Relaxed structures from a DFT study of these cases:
- C on O's site with added H near the interface of amorphous HfO2 on amorphous InGa3Zn2O8
- C on O's site near the interface of amorphous HfO2 on amorphous InGa3Zn2O8

They can include metastable forms and reference structures, such as a clean host or a free molecule. Learned potentials proposed many of the starting structures, and made any amorphous part.

A periodic cell (CGa30HHf40In10O159Zn20, charge +3), relaxed in r2SCAN:
261
Lattice="11 0 0 0 11 0 0 0 25.96" pbc="T T T"
Ga 0.912 4.822 0.209
O 0.638 1.266 0.395
Ga 1.863 9.295 0.57
O 4.563 5.694 0.704
O 0.679 7.905 0.729
O 4.344 10.952 0.672
O 10.283 5.788 0.931
O 3.525 8.425 0.916
Zn 4.798 1.866 0.993
In 9.761 2.397 1.115
O 7.684 9.919 1.335
Zn 7.29 0.82 1.727
O 1.865 5.465 1.704
O 7.245 5.847 1.674
Zn 7.133 7.935 1.814
In 9.788 9.818 1.861
O 1.036 10.29 1.936
Ga 1.428 1.247 2.137
O 6.246 2.596 2.139
Zn 5.768 4.555 2.075
Ga 4.547 9.747 2.118
O 3.183 1.985 2.174
Ga 0.533 6.75 2.265
O 9.13 7.779 2.318
O 0.622 2.989 2.386
O 9.341 0.833 2.502
Ga 8.937 5.552 2.525
In 3.493 6.741 2.466
O 8.917 3.679 2.564
Zn 2.686 3.802 2.704
O 5.274 8.045 2.858
O 5.8 0.036 3.017
O 1.727 7.832 3.157
O 4.29 4.891 3.369
O 10.621 5.759 3.55
O 3.366 10.134 3.48
Zn 7.576 2.82 3.631
Zn 4.086 0.983 3.701
Ga 1.525 9.633 3.742
Ga 0.226 4.044 3.878
O 10.334 9.636 4.033
O 1.205 0.719 4.057
O 8.197 6.048 4.261
In 10.119 0.798 4.522
In 9.101 7.932 4.479
Ga 6.789 10.632 4.495
O 1.955 4.242 4.569
Ga 5.486 7.862 4.708
O 7.139 8.863 4.692
O 3.502 6.889 4.877
O 8.055 0.969 4.956
O 10.293 2.959 5.034
O 6.638 3.554 5.09
Ga 3.515 5.04 5.162
O 3.737 1.931 5.275
Ga 7.247 5.185 5.527
O 1.657 9.314 5.614
O 5.918 6.415 5.717
O 5.936 0.206 6.025
In 1.951 1.206 6.005
Zn 5.107 2.888 6.149
Ga 2.796 8.016 6.127
O 4.615 8.667 6.362
O 9.755 7.902 6.457
O 10.863 0.346 6.576
Zn 0.013 9.347 6.647
Ga 7.511 1.097 6.784
Ga 10.537 3.387 6.792
O 4.117 4.516 6.857
Ga 4.776 10.352 7.124
O 1.159 2.67 7.287
O 10.563 5.127 7.341
O 7.935 5.231 7.282
O 3.08 0.01 7.417
Zn 5.713 7.224 7.404
O 9.182 2.305 7.566
O 6.369 2.35 7.553
Ga 9.171 6.61 7.607
O 2.118 7.423 7.738
O 8.371 10.764 7.832
Ga 9.996 0.632 8.263
Zn 0.98 5.908 8.262
O 7.405 7.659 8.315
In 7.808 3.592 8.607
O 0.408 9.867 8.664
O 5.786 10.402 8.661
Ga 4.215 4.662 8.772
O 4.65 6.585 8.912
Ga 7.483 9.451 8.898
Ga 2.229 10.324 8.903
Zn 1.858 2.622 8.985
Zn 5.502 1.484 9.118
O 3.858 2.874 9.177
O 10.245 6.943 9.185
Ga 2.918 7.395 9.472
O 2.447 5.486 9.62
O 3.517 9.176 9.598
O 6.143 4.534 9.807
O 7.315 1.883 9.907
O 2.007 0.773 9.973
Ga 10.762 8.729 10.011
O 10.003 1.096 10.124
O 8.994 9.341 10.15
In 6.392 6.694 10.195
O 8.966 4.143 10.365
Ga 9.606 5.883 10.601
O 1.37 7.876 10.602
O 6.492 8.918 10.592
O 1.297 3.163 10.745
Ga 4.896 9.948 10.696
O 4.945 0.787 10.842
Ga 8.367 0.937 11.063
Zn 0.604 0.476 11.241
In 3.341 2.014 11.21
Zn 6.849 3.295 11.219
O 8.215 6.852 11.221
Ga 1.951 4.846 11.415
O 0.049 5.33 11.588
Ga 8.053 8.795 11.732
In 10.357 3.183 11.773
O 3.64 4.03 11.771
O 5.087 6.766 11.859
O 0.129 9.679 11.894
O 4.477 9.486 12.423
O 8.146 10.665 12.367
O 7.737 2.155 12.492
H 7.628 5.147 12.457
Ga 1.121 8.098 12.484
Ga 4.776 5.149 12.566
O 10.827 1.433 12.834
O 2.104 6.339 12.829
O 2.642 0.95 12.857
C 6.733 4.692 12.917
Zn 5.624 8.167 13.193
O 1.25 3.736 13.344
O 10.543 7.426 13.287
O 7.539 8.255 13.411
Zn 10.218 10.525 13.426
O 9.594 4.177 13.583
Zn 3.296 10.261 13.627
Hf 0.177 5.512 13.73
Hf 1.523 1.96 14.149
O 6.878 4.375 14.121
O 2.033 8.644 14.078
Hf 7.426 0.848 14.163
O 4.261 5.248 14.384
Zn 8.93 7.606 14.522
Hf 3.063 6.983 14.765
O 5.772 1.996 14.91
O 8.939 10.733 14.915
O 0.558 0.02 14.981
O 4.898 7.892 14.99
O 6.138 10.522 15.171
O 8.548 2.177 15.327
O 3.235 2.569 15.342
O 9.781 5.95 15.308
Hf 8.682 4.176 15.427
O 1.457 5.76 15.369
Hf 5.059 3.779 15.485
O 3.111 10.658 15.517
O 0.629 2.392 15.983
Hf 10.059 1.004 16.157
Hf 1.403 9.552 16.245
Hf 4.703 0.633 16.264
O 7.883 7.733 16.266
Hf 6.167 8.839 16.348
O 6.899 4.629 16.481
O 2.67 7.846 16.583
O 10.854 7.973 16.66
Hf 0.152 5.961 16.91
O 9.905 4.25 17.053
Hf 2.247 2.932 17.192
O 4.332 3.877 17.3
O 10.425 10.396 17.361
O 4.877 9.906 17.565
O 6.086 1.321 17.658
O 5.424 7.383 17.707
Hf 9.162 8.607 17.743
O 3.56 1.528 17.864
O 1.626 4.691 17.922
O 7.544 9.816 17.882
O 9.566 1.714 18.005
Hf 6.775 5.979 17.982
O 2.165 10.05 17.972
Hf 3.537 8.229 18.43
O 1.173 1.947 18.646
O 8.37 6.908 18.742
Hf 5.295 2.825 18.89
Hf 10.417 3.437 18.92
O 10.767 5.863 18.925
O 1.64 7.7 19.173
Hf 6.579 0.089 19.324
Hf 10.146 0.229 19.327
O 5.994 4.824 19.308
Hf 2.765 0.456 19.439
O 3.704 6.365 19.509
O 10.105 8.948 19.492
O 8.835 4.329 19.832
O 7.001 2.178 19.87
Hf 1.718 5.74 19.868
O 4.756 0.98 20.03
O 3.497 9.517 20.082
O 0.892 10.838 20.289
O 8.398 10.899 20.265
O 4.171 3.424 20.442
O 10.019 1.98 20.499
O 0.719 3.967 20.453
Hf 9.462 6.222 20.469
Hf 0.877 8.821 20.68
O 6.244 9.723 20.917
Hf 4.648 5.321 21.129
O 2.476 1.603 21.19
O 0.307 6.813 21.299
Hf 7.782 3.29 21.376
O 8.248 7.572 21.379
Hf 0.659 2.243 21.609
O 2.62 5.628 21.698
O 6.587 4.873 21.839
O 5.321 7.152 21.926
Hf 4.473 9.065 21.886
Hf 8.17 9.553 21.857
O 10.318 9.489 21.999
Hf 4.294 2.034 22.088
O 2.344 8.439 22.125
O 9.032 5.218 22.231
O 6.31 2.18 22.521
O 4.322 10.969 22.549
O 4.239 4.003 22.895
Hf 7.205 6.578 22.884
O 8.772 2.688 23.049
Hf 1.686 6.756 23.11
O 0.533 3.425 23.195
O 0.498 0.888 23.269
O 7.205 8.621 23.463
O 8.704 10.674 23.542
Hf 10.711 10.138 23.84
Hf 9.683 4.321 23.955
O 0.353 8.18 23.965
O 4.341 8.893 24.024
O 3.23 1.697 24.052
Hf 7.163 2.131 24.445
O 5.856 5.921 24.428
O 3.162 6.344 24.391
O 0.358 5.749 24.495
O 8.631 6.365 24.507
Hf 3.962 10.828 24.585
O 6.114 0.254 24.693
Hf 1.319 2.15 24.714
Hf 4.183 4.442 24.818
O 1.96 10.25 24.973
O 8.072 3.852 25.145
Hf 7.518 9.896 25.171
O 5.455 2.958 25.393
Hf 10.227 7.308 25.398
Hf 4.692 7.422 25.372
O 2.378 3.796 25.506
O 10.728 3.452 25.567
O 9.633 9.337 25.563
Zn 7.269 5.474 25.775
O 8.258 1.195 25.912
O 6.402 8.265 25.941

A periodic cell (CGa30HHf40In10O159Zn20, charge +4, net moment 1 μB), relaxed in r2SCAN:
261
Lattice="11 0 0 0 11 0 0 0 25.96" pbc="T T T"
Ga 0.881 4.902 0.192
O 0.613 1.38 0.486
Ga 1.846 9.326 0.561
O 4.409 10.923 0.649
O 4.548 5.706 0.707
O 0.668 7.929 0.721
O 10.257 5.815 0.932
O 3.496 8.436 0.915
Zn 4.844 1.841 0.953
In 9.704 2.407 1.081
O 7.681 9.924 1.345
O 1.842 5.563 1.677
O 7.25 5.84 1.669
Zn 7.294 0.818 1.766
Zn 7.149 7.927 1.804
In 9.782 9.836 1.879
O 1 10.309 1.91
Zn 5.764 4.551 2.044
O 3.214 1.95 2.092
O 6.23 2.595 2.144
Ga 4.571 9.744 2.118
Ga 1.432 1.288 2.188
Zn 2.708 3.827 2.338
Ga 0.459 6.798 2.28
O 9.172 7.795 2.304
O 9.349 0.851 2.495
O 8.883 3.63 2.548
Ga 8.932 5.484 2.538
In 3.459 6.797 2.457
O 0.834 3.121 2.575
O 5.315 8.047 2.823
O 5.805 0.028 3.028
O 1.658 7.849 3.21
O 4.172 4.789 3.29
O 3.345 10.156 3.429
O 10.599 5.747 3.568
Zn 4.106 1.011 3.66
Zn 7.542 2.804 3.659
Ga 1.498 9.668 3.702
O 1.178 0.705 4.031
Ga 0.385 4.136 4.073
O 10.317 9.637 4.067
O 8.134 6.033 4.23
In 10.095 0.81 4.524
In 9.109 7.888 4.466
Ga 6.765 10.574 4.508
O 3.631 6.932 4.71
Ga 5.536 7.782 4.692
O 7.153 8.81 4.712
O 8.017 0.944 4.935
O 10.328 2.954 5.049
O 6.616 3.531 5.136
O 1.837 4.7 5.146
Ga 3.677 5.054 5.092
O 3.682 1.948 5.225
Ga 7.29 5.154 5.572
O 1.719 9.424 5.599
O 5.865 6.297 5.739
O 5.901 0.132 6.041
In 1.987 1.012 5.983
Ga 2.809 8.024 5.956
Zn 5.085 2.793 6.17
O 4.609 8.613 6.338
O 9.855 7.761 6.408
O 10.843 0.278 6.567
Zn 0.013 9.282 6.557
Ga 7.493 1.028 6.761
Ga 10.529 3.184 6.851
O 4.056 4.462 6.858
Zn 1.695 5.187 7.1
O 1.238 2.558 7.224
O 8.165 5.122 7.222
Ga 4.789 10.252 7.179
O 10.808 4.901 7.42
Zn 5.504 7.125 7.431
O 2.109 7.174 7.425
Ga 9.599 6.312 7.479
O 3.111 10.972 7.498
O 6.335 2.215 7.591
O 9.137 2.174 7.61
O 8.345 10.629 7.738
Ga 9.953 0.464 8.257
O 7.168 7.55 8.346
In 7.742 3.523 8.59
Ga 7.467 9.302 8.746
O 0.329 9.769 8.675
O 5.804 10.223 8.725
Ga 4.281 4.527 8.77
Zn 1.922 2.25 8.909
Ga 2.176 10.184 8.897
O 4.488 6.512 9.013
Zn 5.512 1.308 9.197
O 3.869 2.703 9.218
O 2.361 5.208 9.181
O 10.062 6.914 9.201
Ga 2.672 7.182 9.237
O 6.099 4.546 9.512
O 3.395 8.954 9.501
Ga 10.633 8.607 9.998
O 2.053 0.58 10.062
O 9.83 0.903 10.122
O 7.105 2.038 10.118
In 6.364 6.536 10.105
O 8.806 9.263 10.151
O 8.927 4.056 10.381
O 0.915 2.858 10.527
Ga 9.731 5.705 10.517
O 1.271 7.706 10.582
Ga 1.68 4.492 10.702
Ga 4.718 9.621 10.723
O 6.247 8.519 10.821
O 4.914 0.44 10.873
Ga 8.194 0.893 11.025
Zn 0.493 0.447 11.143
In 3.457 1.848 11.204
O 8.301 6.668 11.249
Zn 7.087 3.522 11.432
O 3.332 3.999 11.577
O 0.165 5.187 11.579
Ga 7.85 8.922 11.722
In 10.189 2.988 11.887
O 0.039 9.622 11.857
H 8.142 6.61 12.208
O 5.828 5.931 12.339
O 7.649 10.679 12.307
O 4.213 8.971 12.421
O 8.215 2.103 12.523
Ga 1.115 8.098 12.453
C 6.45 4.885 12.724
O 0.074 1.347 12.885
O 2.931 0.93 12.954
O 2.152 6.344 13.018
Ga 2.937 4.619 13.218
O 10.555 7.363 13.239
Zn 5.648 7.902 13.22
O 7.597 8.055 13.311
Zn 10.304 10.513 13.451
O 1.428 3.647 13.63
O 9.647 4.184 13.581
Zn 3.386 10.132 13.645
Hf 0.178 5.515 13.739
O 6.732 4.761 13.99
Hf 7.419 0.906 14.115
O 1.92 8.687 14.123
Hf 1.677 1.639 14.306
O 4.026 5.218 14.548
Zn 8.974 7.695 14.575
O 8.924 10.798 14.821
O 5.824 2.105 14.866
Hf 3.023 7.118 14.871
O 4.894 7.905 15.024
O 0.48 10.991 15.036
O 6.064 10.588 15.14
O 8.532 2.252 15.331
O 9.732 5.993 15.275
O 3.337 2.53 15.425
Hf 8.599 4.258 15.351
O 1.392 5.829 15.418
Hf 5.155 3.885 15.51
O 2.966 10.848 15.454
O 0.679 2.33 16.044
Hf 4.657 0.759 16.233
Hf 10.015 1.102 16.169
O 7.868 7.863 16.244
Hf 1.295 9.591 16.341
Hf 6.127 8.948 16.382
O 6.884 4.701 16.478
O 2.614 7.955 16.645
O 10.783 8.023 16.669
Hf 0.068 5.99 16.916
O 9.849 4.273 16.996
Hf 2.246 2.995 17.224
O 4.355 3.947 17.309
O 10.347 10.456 17.361
O 4.76 9.976 17.5
O 6.04 1.374 17.645
O 5.409 7.469 17.742
Hf 9.104 8.681 17.77
O 3.543 1.6 17.91
O 1.571 4.743 17.935
O 7.463 9.879 17.904
O 9.55 1.772 18.018
Hf 6.737 6.043 18.006
O 2.088 10.153 18.017
Hf 3.517 8.302 18.479
O 1.167 2.033 18.698
O 8.336 6.972 18.741
Hf 5.267 2.888 18.901
Hf 10.394 3.502 18.921
O 10.724 5.913 18.925
O 1.61 7.77 19.191
O 5.968 4.891 19.328
Hf 6.557 0.176 19.361
Hf 10.128 0.294 19.353
Hf 2.735 0.538 19.477
O 3.675 6.431 19.519
O 10.084 9.026 19.497
O 8.797 4.389 19.81
O 6.987 2.241 19.855
Hf 1.684 5.805 19.878
O 4.739 1.046 20.058
O 3.486 9.591 20.095
O 0.861 10.911 20.338
O 8.38 10.962 20.279
O 4.14 3.483 20.446
O 9.988 2.054 20.506
O 0.665 4.045 20.48
Hf 9.436 6.266 20.485
Hf 0.843 8.882 20.704
O 6.222 9.787 20.928
Hf 4.623 5.375 21.145
O 2.449 1.676 21.227
O 0.279 6.871 21.303
Hf 7.776 3.347 21.376
O 8.222 7.615 21.383
Hf 0.628 2.311 21.634
O 2.593 5.683 21.701
O 6.568 4.922 21.845
O 5.298 7.204 21.938
Hf 4.451 9.117 21.905
Hf 8.138 9.599 21.869
O 10.283 9.529 22.011
Hf 4.278 2.092 22.103
O 2.327 8.493 22.127
O 9.018 5.241 22.224
O 6.302 2.233 22.505
O 4.289 0.021 22.556
O 4.219 4.057 22.897
Hf 7.182 6.621 22.894
O 8.772 2.729 23.043
Hf 1.674 6.809 23.122
O 0.545 3.476 23.232
O 0.459 0.949 23.305
O 7.186 8.662 23.469
O 8.672 10.728 23.543
Hf 10.675 10.186 23.846
Hf 9.672 4.36 23.964
O 0.345 8.235 23.977
O 4.31 8.932 24.036
O 3.224 1.762 24.083
Hf 7.162 2.15 24.425
O 5.84 5.945 24.434
O 3.146 6.373 24.396
O 0.336 5.801 24.488
O 8.619 6.384 24.501
Hf 3.949 10.873 24.592
O 6.101 0.297 24.656
Hf 1.311 2.185 24.753
Hf 4.174 4.467 24.828
O 1.936 10.344 24.999
O 8.083 3.857 25.163
Hf 7.495 9.938 25.186
O 5.465 2.992 25.379
Hf 10.202 7.359 25.404
Hf 4.679 7.453 25.378
O 10.718 3.5 25.585
O 2.37 3.836 25.578
O 9.607 9.376 25.55
Zn 7.264 5.485 25.768
O 8.23 1.191 25.908
O 6.394 8.286 25.934

A periodic cell (CGa30HHf40In10O159Zn20, charge +2, net moment 1 μB), relaxed in r2SCAN:
261
Lattice="11 0 0 0 11 0 0 0 25.96" pbc="T T T"
Ga 0.921 4.808 0.213
O 0.654 1.267 0.401
Ga 1.873 9.281 0.563
O 4.571 5.674 0.689
O 0.69 7.888 0.727
O 4.356 10.941 0.662
O 10.293 5.772 0.935
O 3.535 8.408 0.909
Zn 4.802 1.856 0.996
In 9.765 2.396 1.125
O 7.676 9.905 1.325
Zn 7.296 0.81 1.724
O 1.878 5.459 1.704
O 7.251 5.828 1.667
Zn 7.133 7.916 1.811
In 9.783 9.803 1.85
O 1.036 10.282 1.915
Ga 1.43 1.25 2.141
O 6.254 2.586 2.133
Zn 5.771 4.541 2.054
Ga 4.562 9.739 2.111
O 3.19 1.979 2.175
Ga 0.536 6.732 2.267
O 9.122 7.758 2.315
O 0.625 2.999 2.395
O 9.338 0.82 2.492
Ga 8.929 5.535 2.545
In 3.501 6.735 2.47
O 8.909 3.662 2.58
Zn 2.689 3.796 2.709
O 5.288 8.034 2.854
O 5.801 0.029 3.018
O 1.724 7.822 3.161
O 4.307 4.879 3.36
O 3.361 10.121 3.452
Zn 7.562 2.807 3.648
O 10.615 5.746 3.555
Zn 4.065 0.96 3.717
Ga 1.509 9.638 3.714
Ga 0.235 4.036 3.912
O 1.204 0.72 4.041
O 10.334 9.623 3.998
O 8.171 6.029 4.274
In 10.117 0.776 4.517
In 9.108 7.914 4.475
Ga 6.79 10.633 4.503
O 1.972 4.258 4.57
Ga 5.523 7.842 4.708
O 7.153 8.863 4.686
O 3.527 6.881 4.857
O 8.058 0.965 4.957
O 10.334 2.911 5.051
O 6.645 3.516 5.132
Ga 3.554 5.025 5.155
O 3.703 1.931 5.276
Ga 7.249 5.155 5.574
O 1.661 9.364 5.577
O 5.92 6.402 5.745
O 5.924 0.242 6.008
In 1.913 1.214 6.023
Ga 2.819 8.07 6.05
Zn 5.124 2.8 6.178
O 4.63 8.691 6.322
O 9.755 7.918 6.441
O 10.851 0.332 6.564
Zn 0.046 9.328 6.67
Ga 7.527 1.113 6.801
Ga 10.486 3.367 6.824
O 4.142 4.453 6.831
O 10.535 5.162 7.104
Ga 4.794 10.366 7.128
O 7.944 5.18 7.308
O 3.094 0.028 7.415
O 1.1 2.63 7.379
Zn 5.684 7.246 7.426
O 6.344 2.282 7.642
O 9.122 2.291 7.579
Ga 9.125 6.613 7.575
O 2.06 7.527 7.636
O 8.367 10.755 7.834
Zn 0.963 5.937 7.961
Ga 9.987 0.623 8.263
O 7.408 7.643 8.271
O 5.817 10.358 8.646
In 7.751 3.572 8.746
Ga 4.311 4.66 8.71
O 0.426 9.893 8.666
O 4.572 6.641 8.908
Ga 7.49 9.413 8.895
Ga 2.251 10.354 8.913
Zn 1.953 2.586 9.024
O 10.289 6.947 9.086
Zn 5.557 1.394 9.232
O 2.338 5.439 9.281
O 3.885 2.93 9.368
Ga 2.837 7.396 9.368
O 6.075 4.597 9.599
O 3.496 9.157 9.576
O 2.071 0.787 10
Ga 10.774 8.713 9.979
O 9.971 1.086 10.112
O 7.241 1.996 10.146
O 8.991 9.287 10.122
O 9.247 4.145 10.161
In 6.371 6.61 10.2
Ga 9.696 5.895 10.515
O 1.367 7.839 10.606
O 6.457 8.823 10.604
Ga 4.838 9.8 10.778
O 4.924 0.623 10.895
O 1.423 3.122 10.86
Ga 8.38 0.922 11.146
Ga 1.982 4.912 11.067
O 8.267 6.816 11.124
Zn 0.631 0.504 11.214
In 3.46 2.009 11.362
O 0.15 5.379 11.559
Zn 6.506 3.113 11.681
In 10.386 3.208 11.711
Ga 8.049 8.695 11.721
O 0.149 9.715 11.836
O 5.25 6.425 11.94
Ga 4.018 5.128 12.315
O 8.22 10.521 12.371
O 4.749 3.335 12.523
H 7.37 5.531 12.476
Ga 1.098 8.25 12.538
O 4.346 9.254 12.47
O 7.761 1.93 12.647
O 10.709 1.394 12.747
O 2.523 0.905 12.862
C 7.592 4.612 13.017
O 1.997 6.635 13.041
O 8.918 4.353 13.23
Zn 5.579 7.894 13.192
O 10.447 7.544 13.269
O 7.481 8.14 13.392
Zn 10.105 10.476 13.373
O 0.607 3.681 13.557
Hf 0.271 5.675 13.677
Zn 3.313 10.279 13.66
Hf 1.323 1.865 14.145
O 6.875 4.397 14.148
Hf 7.413 0.762 14.232
O 4.044 5.361 14.227
O 1.948 8.802 14.233
Zn 8.877 7.548 14.523
Hf 3.034 7.066 14.826
O 0.468 0.025 14.923
O 5.71 1.841 14.92
Hf 4.862 3.683 14.992
O 4.905 7.871 15.04
O 8.911 10.647 14.997
O 3.005 2.758 15.075
O 9.812 5.814 15.192
O 6.113 10.401 15.19
O 8.563 2.148 15.339
O 1.465 5.763 15.384
Hf 8.592 4.146 15.479
O 3.064 10.804 15.543
O 0.629 2.267 16.061
Hf 10.016 0.957 16.198
Hf 1.389 9.597 16.245
Hf 4.775 0.543 16.314
O 7.902 7.648 16.306
Hf 6.193 8.759 16.365
O 7.091 4.624 16.632
O 2.643 7.905 16.644
O 10.824 7.918 16.639
Hf 0.14 5.904 16.883
O 4.442 3.771 16.964
O 9.947 4.201 17.048
Hf 2.302 2.965 17.083
O 10.489 10.362 17.384
O 4.914 9.869 17.601
O 6.153 1.277 17.664
O 5.426 7.37 17.736
O 3.603 1.578 17.807
Hf 9.197 8.578 17.762
O 1.679 4.691 17.893
O 7.594 9.8 17.904
O 9.568 1.671 18.048
Hf 6.82 5.993 18.005
O 2.205 10.091 17.979
Hf 3.548 8.248 18.452
O 1.253 2 18.65
Hf 5.325 2.851 18.762
O 8.407 6.915 18.794
Hf 10.46 3.402 18.909
O 10.793 5.844 18.909
O 1.645 7.708 19.185
Hf 6.584 0.086 19.335
O 5.955 4.821 19.27
Hf 10.133 0.191 19.366
Hf 2.748 0.519 19.396
O 3.705 6.364 19.503
O 10.12 8.96 19.516
O 6.983 2.192 19.849
O 8.863 4.308 19.821
Hf 1.731 5.737 19.849
O 4.752 0.965 19.987
O 3.456 9.517 20.118
O 0.903 10.857 20.287
O 8.387 10.913 20.314
O 4.197 3.4 20.363
O 10.038 1.966 20.511
O 0.721 3.973 20.462
Hf 9.501 6.191 20.476
Hf 0.935 8.838 20.689
O 6.251 9.69 20.916
Hf 4.659 5.292 21.091
O 2.486 1.606 21.204
O 0.331 6.811 21.295
Hf 7.806 3.266 21.356
O 8.288 7.547 21.399
Hf 0.674 2.244 21.617
O 2.633 5.608 21.682
O 6.607 4.854 21.799
O 5.332 7.127 21.908
Hf 4.484 9.052 21.884
Hf 8.186 9.525 21.86
Hf 4.327 2.016 22.029
O 10.347 9.495 21.999
O 9.048 5.189 22.23
O 2.355 8.421 22.156
O 6.336 2.155 22.508
O 4.343 10.962 22.539
O 4.257 3.973 22.854
Hf 7.207 6.554 22.867
O 8.787 2.668 23.05
Hf 1.687 6.727 23.096
O 0.549 3.421 23.204
O 0.503 0.882 23.275
O 7.202 8.599 23.456
O 8.715 10.643 23.547
Hf 10.727 10.123 23.845
Hf 9.69 4.302 23.958
O 0.356 8.16 23.964
O 4.352 8.884 24.022
O 3.243 1.689 24.05
Hf 7.176 2.115 24.437
O 5.861 5.893 24.411
O 3.175 6.32 24.371
O 0.366 5.734 24.497
O 8.638 6.35 24.501
Hf 3.976 10.825 24.574
O 6.126 0.237 24.686
Hf 1.336 2.138 24.715
Hf 4.194 4.415 24.783
O 1.967 10.239 24.965
O 8.075 3.839 25.142
Hf 7.52 9.871 25.164
O 5.463 2.942 25.383
Hf 10.234 7.289 25.399
Hf 4.694 7.399 25.362
O 2.389 3.791 25.499
O 10.734 3.44 25.571
O 9.639 9.319 25.568
Zn 7.275 5.467 25.767
O 8.269 1.187 25.909
O 6.412 8.23 25.931
